SnSi₅C₆ [P3m1, No. 156] (-2.4% biaxial strain in the (0001) plane) was studied in DFT (PBEsol), where its strain energy equals 22.33 meV atom⁻¹ and its avg. in-plane stress (+ = tension) equals -13.80 GPa.